orthorhombic ordered Al0.5Ga0.5As (Pmn21, #31)
functional: GW (G₀W₀@PBE)
computed E_gap: 1.7 eV

beta-tritin tetranitride, -4.5% uniaxial strain along [0001], other dimensions held
functional: DFT-r2SCAN
computed E_gap: 0.7 eV
experiment: unstrained Sn3N4 (γ, spinel, Fd-3m): band gap = 1.55 eV